DFT results

formula & system & method & remark & transition-state destabilization relative to the clean surface, both energies referenced to the gas (positive = less stable) [eV] \\
\hline
surface reaction SiH3CH3* → SiH2CH3* + H* on nickel-terminated δ-Ni2Si(100) (axes b < a < c) precovered with 13.4 silicon atoms/nm² & surface cell area 1.05 nm² & RPBE//rev-vdW-DF2 & the surface itself rearranges; it binds differently on the clean surface & 1.74 \\
reaction Ru(Me-amd)2(CO)2* → Ru(Me-amd)2(CO)* + CO* on Ru(0001) precovered with 7.5 O per nm² & 1.59 nm² cell, Me-amd: N,N'-dimethylacetamidinate & RPBE//rev-vdW-DF2 & the barrier may be far too high, as the path may not begin at the reactant's lowest pose; the clean surface was searched harder than the layer & 2.08 \\
the reaction Ni(CH2CHCH2)* → Ni(CH2CHCH)* + H* on Al/Ni-terminated NiAl(110) precovered with 6.4 Al(CH3) per nm² & 0.94 nm² cell & optB88-vdW//rev-vdW-DF2 & the same calculation in rev-vdW-DF2 missed its lab check on clean surfaces' barriers; the layer rearranges into a higher form than its reference, and a lower one may exist; it binds differently on the clean surface & 0.17 \\
surface reaction RhCl(CO)2(ads) → Rh(CO)2(ads) + Cl(ads) on Al/Rh-terminated RhAl(110) with 15.8 Rh adatoms per nm² & surface cell area 1.01 nm² & optB88-vdW//rev-vdW-DF2 & the same calculation in rev-vdW-DF2 missed its lab check on clean surfaces' barriers; the clean surface's value is doubtful & -0.74 \\
the reaction TiBr4* + H* → TiBr3* + HBr* on Si-terminated C54-TiSi2(111) precovered with 17.6 H per nm² & 1.36 nm² cell & rev-vdW-DF2 & this method missed its lab check on clean surfaces' barriers; the layer has a lower arrangement that the search missed; the barrier may be too high, as the path starts above the reactants' lowest state; the surface itself rearranges; the layer rearranges into a higher form than its reference, and a lower one may exist; the search may have missed a lower arrangement of the layer; may include a further rebuilding of the surface; the path's real top is probably higher; only an estimate, as no saddle converged; it binds differently on the clean surface & 1.48 \\
the reaction SiHCl3* → SiCl3* + H* on Si-terminated Mo3Si(110) precovered with 14.8 F per nm² & 1.35 nm² cell & r2SCAN+rVV10//rev-vdW-DF2 & the same calculation in rev-vdW-DF2 missed its lab check on clean surfaces' barriers; the layer has a lower arrangement that the search missed; the surface itself rearranges; counts from the reactant's rearranged layer; the top may be too high, as its layer is in a higher form than the reactant's; may include a further rebuilding of the surface; the barrier may be too low, as DFT didn't follow the whole path; it binds differently on the clean surface; the clean surface's value is doubtful & 1.38 \\
HCOOH(ad) → COOH(ad) + H(ad) on Mo(110) with toluene precoverage 1.1 nm⁻² & surface cell area 1.75 nm² & RPBE//rev-vdW-DF2 & the barrier may be too high, as the path starts above the reactants' lowest state; the clean surface's cell may differ in width & -0.02 \\
IrF6* → IrF5* + F* on Ir(111) already carrying 5.8 × 10¹⁴ CO/cm² & surface cell area 1.03 nm² & optB88-vdW//rev-vdW-DF2 & the same calculation in rev-vdW-DF2 missed its lab check on clean surfaces' barriers; it binds differently on the clean surface & -0.06 \\
SiH3N(CH3)2(ads) → N(CH3)2(ads) + SiH3(ads) on the Si-terminated (10-12) surface of NbSi2 at a CH3 precoverage of 7.8 nm⁻² & surface cell area 1.53 nm² & r2SCAN+rVV10//rev-vdW-DF2 & the same calculation in rev-vdW-DF2 missed its lab check on clean surfaces' barriers; the saddle has no imaginary mode on a rigid slab; the surface itself rearranges; the layer rearranges into a higher form than its reference, and a lower one may exist; may include a further rebuilding of the surface; it binds differently on the clean surface & 2.59 \\
dissociation of adsorbed SiH3Cl into adsorbed SiH2Cl and adsorbed H on the Si-terminated (011) surface of PtSi (b < a < c setting) precovered with 5.1 F per nm² & surface cell area 1.58 nm² & optB88-vdW//rev-vdW-DF2 & the same calculation in rev-vdW-DF2 missed its lab check on clean surfaces' barriers; it binds differently on the clean surface; the top lies below the separated reactants or products & 0.09 \\
the reaction ScCp2Cl* → ScCpCl* + (Cp)* on Al/Sc-terminated Al3Sc(111) precovered with 5.4 C2H5 per nm² & 2.03 nm² cell & optB88-vdW//rev-vdW-DF2 & the same calculation in rev-vdW-DF2 missed its lab check on clean surfaces' barriers; the layer rearranges into a higher form than its reference, and a lower one may exist; it binds differently on the clean surface; DFT didn't follow the whole path; the clean surface's value is doubtful & 3.12 \\
surface reaction Si3H8(ads) → SiH3SiHSiH3(ads) + H(ads) on Co/Si-terminated CoSi(100) with 13.7 Si adatoms per nm² & surface cell area 1.17 nm² & r2SCAN+rVV10//rev-vdW-DF2 & the same calculation in rev-vdW-DF2 missed its lab check on clean surfaces' barriers; the slab's lower magnetic state isn't used; it binds differently on the clean surface; the clean surface's value is doubtful & 3.59 \\